| crystal | space group | case | method | result |
|---|---|---|---|---|
| tetragonal BaAg₂As₂ | #139 | +1.6% uniaxial strain along [001] | PBEsol | power reflection coefficient at 589 nm 38.45 %; RI at 589 nm 2.656; imaginary refractive index (589 nm) 1.973; RI at 193 nm 1.376; imaginary refractive index (193 nm) 1.833 |
| Zr4SiN5 | R-3m | at 4 GPa | r²SCAN | density of states within about 0.2 eV of the Fermi energy 0.332 states/eV per atom |